When Li2PdGe (lithium palladium germanide) (F-43m, cubic) is calculated with r2SCAN, the ωln is 14.5 meV, the defect-free London length λL with the r2SCAN functional is 32 nm, the clean-limit coherence length (r2SCAN) is 815 nm, the relative width of the superconducting gap distribution on the Fermi surface (r2SCAN functional) is 24 % and the λ⟨ω²⟩ (r2SCAN) is 228 meV².
We ran PBEsol on NiAs-type PtSb and found that its ωln is 8.2 meV, its clean-limit London penetration depth is 38 nm, its ξ0 (clean limit) is 575 nm, its relative spread of the superconducting gap Δk across the Fermi surface is 86 % and its λ⟨ω²⟩ is 63 meV².
We ran PBEsol on ThIrIn5 (P4/mmm) and found that its ωln is 10.7 meV, its clean-limit London penetration depth is 46 nm, its ξ0 (clean limit) is 5175 nm and its λ⟨ω²⟩ is 59 meV².
When the Ni-Ga compound NiGa (P6/mmm, hexagonal) is calculated with PBEsol, the ωln is 18.4 meV and the λ⟨ω²⟩ is 89 meV².
We ran PBEsol on the Sr-Sn compound SrSn (Cmcm, orthorhombic) and found that its ωln is 10.1 meV and its λ⟨ω²⟩ is 36 meV².
When the Li-Hg-In compound Li2HgIn (Fm-3m, cubic) is calculated with PBEsol, the ωln is 8.3 meV, the clean-limit London penetration depth is 30 nm, the ξ0 (clean limit) is 695 nm, the relative spread of the superconducting gap Δk across the Fermi surface is 24 % and the λ⟨ω²⟩ is 170 meV².
When Ag5GaO2 (P-3m1) is calculated with PBEsol, the ωln is 13.4 meV and the λ⟨ω²⟩ is 68 meV².
We ran PBEsol on LaCoC2 (Amm2) and found that its ωln is 25.4 meV and its λ⟨ω²⟩ is 380 meV².
We ran PBEsol on LaSb3 (lanthanum antimonide) (Pm-3m, cubic) and found that its ωln is 6.4 meV, its clean-limit London penetration depth is 39 nm, its ξ0 (clean limit) is 122 nm, its relative spread of the superconducting gap Δk across the Fermi surface is 24 % and its λ⟨ω²⟩ is 73 meV².
We ran PBEsol on La3Y2C (lanthanum yttrium carbide) (P63/mmc, hexagonal) and found that its ωln is 6.7 meV, its clean-limit London penetration depth is 86 nm, its ξ0 (clean limit) is 82 nm, its relative spread of the superconducting gap Δk across the Fermi surface is 97 % and its λ⟨ω²⟩ is 73 meV².
When the Li-Cu-Be compound LiCu3Be2 (P4/mmm, tetragonal) is calculated with PBEsol, the ωln is 23.9 meV and the λ⟨ω²⟩ is 340 meV².
We ran PBEsol on L12 MgAg3 (Pm-3m) and found that its ωln is 13.0 meV and its λ⟨ω²⟩ is 49 meV².
When cubic Laves phase LuAl2 is calculated with PBEsol, the ωln is 18.7 meV, the clean-limit London penetration depth is 55 nm, the ξ0 (clean limit) is 2840 nm and the λ⟨ω²⟩ is 207 meV².
We ran PBEsol on Sc3BN (I4mm, tetragonal) and found that its ωln is 23.4 meV, its clean-limit London penetration depth is 80 nm, its ξ0 (clean limit) is 37 nm, its relative spread of the superconducting gap Δk across the Fermi surface is 121 % and its λ⟨ω²⟩ is 772 meV².
We ran PBEsol on HfZrB2 (hafnium zirconium boride) (Amm2, orthorhombic) and found that its ωln is 25.2 meV, its clean-limit London penetration depth is 48 nm, its ξ0 (clean limit) is 545 nm, its relative spread of the superconducting gap Δk across the Fermi surface is 92 % and its λ⟨ω²⟩ is 559 meV².
We ran PBEsol on MoTc2PH2 (P-6m2) and found that its ωln is 25.6 meV, its clean-limit London penetration depth is 44 nm, its ξ0 (clean limit) is 437 nm, its relative spread of the superconducting gap Δk across the Fermi surface is 67 %, its λ⟨ω²⟩ is 679 meV² and its superconducting thermodynamic critical field Bc at T = 0 K is 13 mT.
We ran PBEsol on CsCl-type TiBe and found that its ωln is 23.7 meV and its λ⟨ω²⟩ is 107 meV².
We ran PBEsol on the Li-La compound Li5La3 (P4/mmm, tetragonal) and found that its ωln is 7.9 meV, its clean-limit London penetration depth is 72 nm, its ξ0 (clean limit) is 64 nm, its relative spread of the superconducting gap Δk across the Fermi surface is 70 % and its λ⟨ω²⟩ is 116 meV².
We ran PBEsol on the Li-Ca-La-Ir compound LiCaLaIr3 (R3m, rhombohedral) and found that its ωln is 8.8 meV, its clean-limit London penetration depth is 90 nm, its ξ0 (clean limit) is 54 nm, its relative spread of the superconducting gap Δk across the Fermi surface is 75 % and its λ⟨ω²⟩ is 105 meV².
When LiPd2H2 (I4/mmm) is calculated with PBEsol, the ωln is 35.3 meV, the clean-limit London penetration depth is 42 nm, the ξ0 (clean limit) is 4968 nm, the relative spread of the superconducting gap Δk across the Fermi surface is 160 % and the λ⟨ω²⟩ is 1506 meV².
When the Ba-Ca compound BaCa (Pm-3m, cubic) is calculated with PBEsol, the ωln is 5.6 meV, the clean-limit London penetration depth is 90 nm, the ξ0 (clean limit) is 2093 nm and the λ⟨ω²⟩ is 24 meV².
When Zr2RhH2 (zirconium rhodium hydride) (I4/mmm, tetragonal) is calculated with PBEsol, the ωln is 13.7 meV, the clean-limit London penetration depth is 59 nm, the ξ0 (clean limit) is 81 nm, the relative spread of the superconducting gap Δk across the Fermi surface is 53 % and the λ⟨ω²⟩ is 540 meV².
When the Ti-Mo compound Ti2Mo (P-3m1, trigonal) is calculated with PBEsol, the ωln is 17.8 meV, the clean-limit London penetration depth is 56 nm, the ξ0 (clean limit) is 25 nm, the relative spread of the superconducting gap Δk across the Fermi surface is 40 % and the λ⟨ω²⟩ is 369 meV².
We ran PBEsol on Ti2Be2Ge (titanium beryllium germanide) (Cmmm, orthorhombic) and found that its ωln is 25.3 meV and its λ⟨ω²⟩ is 304 meV².
When Hf2O (hafnium oxide) (P-3m1, trigonal) is calculated with PBEsol, the ωln is 21.0 meV and the λ⟨ω²⟩ is 254 meV².
We ran PBEsol on the Pd-Ag-Hg compound Pd2AgHg (I4/mmm, tetragonal) and found that its ωln is 11.5 meV and its λ⟨ω²⟩ is 17 meV².
We ran PBEsol on RaNbO3 (radium niobium oxide) (R-3m, rhombohedral) and found that its ωln is 29.6 meV and its λ⟨ω²⟩ is 401 meV².
We ran PBEsol on CuPSe3 (P-31m) and found that its ωln is 6.2 meV, its clean-limit London penetration depth is 124 nm, its ξ0 (clean limit) is 23 nm, its relative spread of the superconducting gap Δk across the Fermi surface is 58 % and its λ⟨ω²⟩ is 156 meV².
When ReBe4Si (rhenium beryllium silicide) (F-43m, cubic) is calculated with PBEsol, the ωln is 28.8 meV, the clean-limit London penetration depth is 52 nm, the ξ0 (clean limit) is 61 nm, the relative spread of the superconducting gap Δk across the Fermi surface is 56 % and the λ⟨ω²⟩ is 1220 meV².
When SrGeH (Cmcm, orthorhombic) is calculated with r2SCAN, the ωln is 11.0 meV, the defect-free London length λL with the r2SCAN functional is 68 nm, the clean-limit coherence length (r2SCAN) is 369 nm, the relative width of the superconducting gap distribution on the Fermi surface (r2SCAN functional) is 55 % and the λ⟨ω²⟩ (r2SCAN) is 325 meV².
We ran PBEsol on L12 YPt3 (Pm-3m) and found that its ωln is 12.0 meV and its λ⟨ω²⟩ is 51 meV².
We ran PBEsol on SrCu2GeAs (I4mm) and found that its ωln is 11.4 meV and its λ⟨ω²⟩ is 68 meV².